At the PBEsol level, the (100) surface of Ga3N2As in Imm2 (3.4 Å film) shows an ionization energy of 5.6 eV.